formula	symmetry	system	functional	remark	result
wurtzite AlN	P6₃mc	Li–vacancy defect pair (Li_{Al}–V_{N}), charge -2, spin 1/2, about Cs symmetry, nucleus: N with 4 Al at 1.88 to 1.90 Å, 1.9 Å from the atom with the most spin	DD-PBE0 on HSE06 geometries	the sign means little, as η is near 1	CQ(¹⁴N) 0.10 MHz
wurtzite GaN	P63mc	Fe on Ga's site next to Li on Ga's site, charge +1, spin 3, about Cs symmetry, nucleus: N with 1 Fe at 1.84 Å, 2 Ga at 1.96 Å and 1 Li at 2.04 Å, 1.84 Å from the atom with the most spin	r2SCAN on HSE06 geometries	may be spin-contaminated	CQ(¹⁴N) 2.27 MHz; Voronoi spin population of the atom -0.015 electrons
β-Si3N4	P63/m	Al on Si's site next to Al on Si's site, charge -1, spin 1/2, about Cs symmetry, nucleus: N with 3 Si at 1.74 to 1.75 Å, 2.84 Å from the atom with the most spin, mean of 2 alike	r2SCAN on HSE06 geometries	-	CQ(¹⁴N) -1.50 MHz; Voronoi spin population of the atom 0.088 electrons
c-BN	-	Si–vacancy defect pair (Si_{B}–V_{N}), charge -1, spin 1/2, about C1 symmetry, nucleus: N with 3 B at 1.54 to 1.56 Å and 1 Si at 1.89 Å, 4.03 Å from the atom with the most spin	r2SCAN on HSE06 geometries	-	CQ(¹⁴N) -1.26 MHz; Voronoi spin population of the atom 0.039 electrons
monoclinic Ga₂O₃	-	Cl–N defect pair (Cl_{O}–N_{O}), charge +1, spin 1/2, on the O site with 3 Ga at a mean 1.91 Å and the O site with 3 Ga at a mean 1.87 Å, about C1 symmetry, nucleus: N with 3 Ga at 1.89 to 1.93 Å, part of the defect and with the most spin	r2SCAN on HSE06 geometries	-	CQ(¹⁴N) 3.96 MHz; Voronoi spin population of the atom 0.871 electrons